DFT results

- Cu2ZnSnSe4 (space group I-42m), Pd substituting for Sn, 1 in 4: hybrid DFT (HSE06) (remark: doubtful: a missing or small moment may come from starting with too little spin, or none) calculated energy gap between occupied and unoccupied states 0.000 eV